Simulation summary

copper cobalt chloride (Cu2CoCl4) [#121] was studied in MACE-MPA-0 (machine-learned potential), where its arithmetic mean of the Voigt and Reuss shear moduli equals 7.63 GPa, its E_Hill equals 20.00 GPa, its elastic constant C11 equals 22.45 GPa, its elastic constant C12 equals 11.97 GPa, its elastic constant C13 equals 16.53 GPa and its elastic constant C33 equals 26.26 GPa.